DFT results

crystal, case, theory, remark, result
amorphous InGaO_x (In/Ga = 1/2), "In atom (with a share of the trapped electrons; neighbours O at 2.12, 2.14, 2.14, 2.15 and 2.40 Å; nearest metal Ga at 2.68 Å; 2.22 Å from the defect) at an O vacancy (charge 0; the missing O was bonded to 1 In and 2 Ga; nearest metals Ga at 1.2 Å, In at 2.2 Å, Ga at 2.6 Å, Ga at 2.8 Å and Ga at 3.5 Å)", HSE06 on r2SCAN geometries, "such values missed their lab check, which had only other elements; a learned potential made the glass", quadrupole coupling C_Q of ¹¹⁵In 203 MHz; field-gradient asymmetry η 0.47
amorphous InZnO_x (In/Zn = 5/1), "In atom (bonded to 6 O; 3.76 Å from the defect) at interstitial H (charge +1; as a hydroxyl; nearest metals Zn at 2.4 Å, In at 2.7 Å, In at 2.8 Å, In at 3.0 Å and In at 3.5 Å)", LAK on r2SCAN geometries, "such values missed their lab check, which had only other elements; a learned potential made the glass", quadrupole coupling C_Q of ¹¹⁵In -279 MHz
amorphous InGaO_x (In/Ga = 3/1), "In atom (bonded to 5 O at 2.04 to 2.30 Å), undefected host, quenched structure no. 8", r²SCAN, "such values missed their lab check, which had only other elements; a learned potential made the glass", quadrupole coupling C_Q of ¹¹⁵In -318 MHz; field-gradient asymmetry η 0.24
amorphous indium gallium zinc oxide with an atomic ratio of In:Ga:Zn = 3:2:1, "In atom (bonded to 6 O; 2.56 Å from the defect) at interstitial H (charge +1; as a hydroxyl; nearest metals Ga at 2.5 Å, In at 2.6 Å, Ga at 2.6 Å, In at 2.7 Å and In at 2.8 Å)", LAK on r2SCAN geometries, "such values missed their lab check, which had only other elements; a learned potential made the glass", quadrupole coupling C_Q of ¹¹⁵In -107 MHz
amorphous InZnO_x (In/Zn = 2/1), "In atom (bonded to 6 O at 2.10 to 2.28 Å), undefected host, quenched structure no. 5", HSE06 on r2SCAN geometries, "such values missed their lab check, which had only other elements; a learned potential made the glass", quadrupole coupling C_Q of ¹¹⁵In 163 MHz
amorphous indium gallium zinc oxide with an atomic ratio of In:Ga:Zn = 5:1:6, "In atom (bonded to 5 O; to 6 O without the defect; 2.56 Å from the defect) at an O vacancy (charge +2; the missing O was bonded to 1 In, 1 Ga and 2 Zn; nearest metals Zn at 1.9 Å, Zn at 2.2 Å, Ga at 2.4 Å, In at 2.6 Å and Zn at 3.1 Å)", LAK on r2SCAN geometries, "such values missed their lab check, which had only other elements; a learned potential made the glass; the sign means little, as η is near 1", quadrupole coupling C_Q of ¹¹⁵In 210 MHz